Simulation summary

* Cu2O (Pn-3m), N substituting for O, 1 in 8: r2SCAN+rVV10 (remark: doubtful: it includes the strain energy of another functional's geometry) substitution energy 2.61 eV
* Pt2Si (P31m), Ge substituting for Si (9-fold site), 1 in 9: PBEsol substitution energy 1.05 eV
* monoclinic Ge2Sc2SeTe4 (Cm, No. 8), tin dopant on a scandium site (next to 2 Se and 4 Te), on 1 of 8 sublattice sites: PBEsol substitution energy 2.77 eV
* tetragonal ZnFe2LiAs2 (P4mm, No. 99), indium dopant on a lithium site, on 1 of 4 sublattice sites: WC (remark: doubtful: it includes the strain energy of another functional's geometry) substitution energy 1.50 eV